First-principles data

With r2SCAN+rVV10 with HSE06 band edges, we obtain for R3m ZrCl2(0001) on F-43m InP(100), fit 2 a valence offset (film less substrate) of 0.374 eV and a conduction offset (film less substrate) of 0.361 eV.